Simulation summary

Compound & System & Method & Remark & ¹⁷O C_Q [MHz] \\
\hline
low-density non-crystalline InGaZnO₄ (mass density 4.75 g/cm³) & O atom (bonded to 1 In, 1 Ga and 1 Zn at 1.85 to 2.12 Å), quenched, defect-free, sample ID 1 & HSE06 on r2SCAN geometries & such values missed their lab check; a learned potential made the glass & 3.76 \\